Simulation summary

* Ca2H2S3 (P-3m1, trigonal): DFT (PBEsol) energy of formation -1.27 eV/atom
* lithium-doped ZnO with a dopant concentration of 10^15.3 cm⁻³, annealed at 900 °C after growth at 1000 °C, an anion share of 0.83 and a hydrogen partial pressure of 10^0 bar: HSE (33% exact exchange) with charged-cell correction (remark: hydrogen from H2 or its compound with the anion, whichever gives it the lower chemical potential) acceptor level 0.499 eV
* Na3OI (Pm-3m): r2SCAN+rVV10 density 3.52 g/cm³, energy above competing phases -3 meV/atom, cohesive energy 2.98 eV/atom
* CoNi3B4 (Amm2, orthorhombic): r2SCAN meta-GGA volume 7.8 Å³/atom
* CuBr with Li impurities at 10^15 cm⁻³, grown at 150 °C under conditions corresponding to 1 on a scale from anion-poor (0) to anion-rich (1): VASP (PBEsol with hybrid band edges) (remark: a lower limit) log10 of the solubility per cm³ 21.50
* CdPbP14 (Pnma): HSE06 hybrid DFT calculated band gap 2.10 eV
* WMo2O9 (P2_1/m, monoclinic): G0W0@r2SCAN calculated band gap by G0W0 3.33 eV
* AgPb4O4Cl (P4/n): r2SCAN+rVV10 depth of the self-trapped hole's level 1.54 eV, hole self-trapping energy 0.68 eV